Calculated properties

| Compound | Case | Method | Remark | q_IAO(O) in the ground state [e] |
|---|---|---|---|---|
| structural model 3 of SiO2 on (001)-oriented Si | O atom (bonded to 2 Si at 1.62 to 1.63 Å with an angle of 146°; 2.3 Å from the defect's centre; 4.5 Å into the amorphous SiO2 from the interface) at an O vacancy (charge 0; 5.6 Å into the amorphous SiO2 from the interface) in a stack | HSE06 hybrid DFT | one small model of the interface | -0.93 |